- CuPS (Pnma), (111)-oriented surface: r2SCAN+rVV10 surface energy γ 0.76 J/m^2